Simulation summary

PET-OMat corrected by r²SCAN, by classical dynamics run on Ca3MnZr4F24 in Pm-3m finished: mean linear thermal expansivity α in the range 300–800 K = 1.0 ppm/°C
PET-OMat corrected by r²SCAN, by classical dynamics run on cubic AlCrF6 in Fm-3m finished: mean linear thermal expansivity α in the range 300–800 K = 20.2 ppm/°C
PET-OMat corrected by r²SCAN, by classical dynamics run on cubic ZrVF6 in Fm-3m finished: mean linear thermal expansivity α in the range 300–800 K = -4.6 ppm/°C
PET-OMat corrected by r²SCAN, by classical dynamics run on cubic MnZrF6 in Fm-3m finished: mean linear thermal expansivity α in the range 300–800 K = -3.8 ppm/°C